DFT results

compound	space group	system	functional	remark	mean density of states in a window of roughly ±0.4 eV centred on EF [states/eV per atom]	spin polarization near the Fermi level [%]	total spin moment ms of the cell [μB]	maximum site-projected spin moment [μB]
FeN6Ti5	C2/m	neutral Fe-on-Ti antisite (Fe_Ti) (site 3 of 3), 36-atom host supercell	HSE06 hybrid DFT	not the ground state	0.221	-13.32	16.08	3.530